Computed values

Crystal, Symmetry, Case, Theory, Highest Gamma-point phonon wavenumber of the calculated cell [cm^-1]
PdAgAuSe, Amm2, 1 + 1 superlattice, PET-OMAD-S (machine-learned potential), 248.3